First-principles data

Formula & Symmetry & Case & Functional & Remark & Result \\
\hline
amorphous In-Ga-Zn-O (In:Ga:Zn = 2:3:1) & - & O atom (bonded to 3 In and 1 Ga at 1.90 to 2.34 Å), quenched structure 3, no defects & r2SCAN with semicore states & such values missed their lab check; a learned potential made the glass & ¹⁷O quadrupole coupling constant (C_Q) 2.56 MHz \\
Zn4SeS3 & P-43m & Zr on Zn's site, an ordered alloy & DD-RSH-CAM & less sure for a partly filled d or f shell & ε(+/2+) − Ev 1.93 eV; Ec − ε(+/2+) 1.77 eV; ε(0/+) − Ev 2.98 eV; Ec − ε(0/+) 0.72 eV \\